First-principles data

compound	symmetry	case	functional	remark	result
ZnV2O6	Amm2	neutral Zn interstitial, 36-atom cell	PBEsol+U	doubtful	net spin moment of the cell 2 μB
MgIr<sub>2</sub>Sn<sub>2</sub>	P2/c, no. 13	tin-site aluminum (Al<sub>Sn</sub>) (4-fold site), 1 out of 12	HSE	-	density of states within about 0.4 eV of the Fermi level 0.307 states/eV per atom
Ti<sub>2</sub>IrRh	Cmcm, no. 63	(001) slab, 6.4 Å thick	r²SCAN	-	mean distance to the nearest neighbour 2.563 Å; distance between the film's outermost nuclei 4.318 Å; shortest distance between two atoms 2.512 Å
V<sub>2</sub>AgO<sub>6</sub>	P-1, no. 2	neutral antisite vanadium on the silver sublattice, calculated in a cell of 36 atoms	r²SCAN	-	net spin moment of the cell 0.000 μB; largest spin moment on one atom 0.000 μB